Simulation summary

sapphire (Al₂O₃), Ge–N complex (GeAl–NO), charge-state-specific ground-state geometry | HSE06 (remark: the pair may not be bound; its two charges lie on unlike sites or axes; not checked against measurements) | thermodynamic transition level ε(0/-2) relative to the valence band maximum at a hydrostatic volumetric strain of -1.5% 6.618 eV | thermodynamic transition level ε(0/-2) relative to the valence band maximum at a hydrostatic volumetric strain of +1.5% 6.304 eV | defect level E(0/-2) − E_v, (001) biaxial strain of -2% 6.828 eV | defect level E(0/-2) − E_v, (001) biaxial strain of +2% 5.879 eV | ε(0/-2) − E_VBM for the lowest-energy orientation under [100] uniaxial stress at -1% strain 6.519 eV | ε(0/-2) − E_VBM for the lowest-energy orientation under [100] uniaxial stress at +1% strain 6.353 eV
first transition state in the aqueous cleavage of the Si-P bond of Si(OH)3-PH2 (a cluster model of phosphorus-doped silicon) by water, 3 further explicit waters, in pure water, associative path; at this point: Si-O forms | B3LYP-D4/C-PCM | Si–P(leaving group) distance 2.256 angstrom | modulus of the imaginary frequency ω_i 124 cm⁻¹ | d(Si–O) of the forming bond 2.353 angstrom | angle between the incoming and leaving groups at the reaction center 79 deg
aqueous cleavage of the Si-O bond of Si-OH at a corner of the cube Si8O12, whose other corners bear H (a cluster model of SiO2) by F⁻, 3 additional explicit water molecules, 1 M etchant, associative mechanism | PBE0-D3(BJ)/SMD//B3LYP-D4 (remark: this method missed its lab check) | overall free-energy barrier ΔG‡ (25 °C, largest climb from the reactants or any earlier minimum) 112.4 kJ/mol | log10 of the Eyring rate constant per bond (s⁻¹) at 25 °C and 1 M etchant -6.9
bare TiN(100) modified by 2:1 O-for-N replacement (11.2/nm²), recoil ejection of TiO from the surface, TiO incl. shared ligands, outward surface-normal recoil of 11.08 eV (one trajectory), 4 Ti-O, 2 O-Ti surface bonds, Ti 0.44 Å below the top atom, 0.71 nm² cell, 0 K | r2SCAN molecular dynamics | sphere-integrated magnetic moment on the TiO fragment after 9.19 fs 0.71 μ_B | sphere-integrated magnetic moment on the TiO fragment after 19.46 fs 0.80 μ_B | sphere-integrated magnetic moment on the TiO fragment after 30.88 fs 0.88 μ_B | sphere-integrated magnetic moment on the TiO fragment after 44.63 fs 0.92 μ_B | sphere-integrated magnetic moment on the TiO fragment after 61.09 fs 1.06 μ_B | sphere-integrated magnetic moment on the TiO fragment after 83.55 fs 1.08 μ_B
β-Si₃N₄ (space group #176), C–Ti complex (CSi–TiSi), q = -3, S = 1/2, approximately C1 symmetry | HSE06 | N↑ − N↓ summed over all C atoms 0.00 electrons | N↑ − N↓ summed over all N atoms 0.06 electrons | N↑ − N↓ summed over all Si atoms 0.03 electrons | N↑ − N↓ summed over all Ti atoms 0.91 electrons
OH-terminated α-cristobalite SiO₂(101) bearing 4.9 single Si–OH groups per square nanometer, O atom (in ClCrO2; bonded to Cr; accepting an H bond from O; one of 2 alike) of the adsorbed product of the step O-H* + CrO2Cl2 → O-CrO2Cl* + HCl, adsorbate coverage of 0.61 per nm² | r2SCAN ΔSCF on r2SCAN+rVV10 geometries (remark: not checked against measurements; the product may have lower forms) | initial-state term of ΔE_B(O 1s) relative to O attached to Cr in CrO₂Cl₂ gas -0.02 eV
AlN, Co replacing Al (CoAl), charge q = 0, electron spin 2, symmetry ≈ Cs | DD-PBE0 on HSE06 geometries | N↑ − N↓ summed over all Al atoms 0.10 electrons | N↑ − N↓ summed over all Co atoms 3.02 electrons | N↑ − N↓ summed over all N atoms 0.87 electrons
V_O defect in the interface region of HfO₂ on Ge(001), HfO₂ on the top face of Ge(001), site bonded to 3 Hf in the amorphous HfO₂, 3.4 Å from interface 1 | HSE06 (remark: one site in one model; includes a wider rearrangement of the stack; the defect moves or rebonds away from this site; a lower structure may be missing; this method missed its lab check) | (+2/0) charge transition level above the Ge VBM 0.51 eV | thermodynamic transition level (+2/0), energy below the conduction band minimum of Ge 0.15 eV | ε(+2/0) − E_VBM, a-HfO₂ 2.42 eV | CTL (+2/0) depth below the a-HfO₂ CBM 3.13 eV